DFT results

1. Al2Ga2BP5 in R3m, R3m order with 29% unlike pairs: HSE06 formation energy -0.42 eV/atom
2. Ni$_7$AlGe$_2$ in I4/mmm: PET-OMat-S (machine-learned potential) lowest optical phonon at the zone centre (negative if imaginary) 108.9 cm⁻¹
3. cubic gallium mononitride, -2.4% uniaxial strain parallel to [110]: MACE-MPA-0 (machine-learned potential) energy relative to the unstrained cell 5.377 meV/atom, uniaxial stress, positive in tension -6.190 GPa
4. CsCuCoS$_2$ in I$\bar{4}$m2, +4.5% uniaxial strain parallel to [001]: HSE06 largest spin moment on one atom 2.476 μB